{"formula": "HfNiAl", "sg": "P-62m, no. 189", "xc": "r2SCAN meta-GGA", "bulk elastic modulus [GPa]": 158}
{"formula": "CaGdTl2", "sg": "Fm-3m, no. 225", "xc": "r2SCAN meta-GGA", "mass density [g/cc]": 8.91, "E_compound − E_competing phases [meV per atom]": 37, "E_coh [eV/atom]": 3.04, "density of states at the Fermi level [per eV per atom]": 0.68}